First-principles data

r2SCAN+rVV10 gives LaAuTe2 (Pbcm) (at 300 K) a cubic anharmonicity of the forces at classical thermal amplitudes as a percentage of the harmonic term of 22, a % of heat-carrying phonon scattering from 4ph processes of 12 and a wave-like tunneling share of κL in percent of 12. r²SCAN predicts that CeNF (#129) (temperature: 600 K) has a cubic anharmonicity of the forces at classical thermal amplitudes as a percentage of the harmonic term of 17, a % of heat-carrying phonon scattering from 4ph processes of 12 and a wave-like tunneling share of κL in percent of 8.